First-principles data

[DFT-r2SCAN] MgMnMo2O8 (P-1), m/n superlattice, m = 2, n = 2 (remark: not the ground state): net magnetic moment = 0.4 μB per atom
[DFT (LDA)] MgIr2CoC (P4/mmm) (remark: doubtful): net magnetic moment = 0.0 μB per atom
[AM05] Cs2MoBr6 (P-3m1): net magnetic moment = 0.2 μB per atom
[DFT-r2SCAN] L12 TiCo3 (Pm-3m) (remark: doubtful): net magnetic moment = 0.7 μB per atom